Simulation summary

1. bare anatase TiO2(101), ordered monolayer of the amine C10H6F17N (R-NH2 → RNH2*, R = 1H,1H,2H,2H-perfluorodecyl): optB88-vdW on rev-vdW-DF2 geometries (remark: this kind of calculation missed its lab check) coverage Γ of lowest E per molecule (tested at 2.07, 2.58 and 3.45) 2.07 molecules/nm²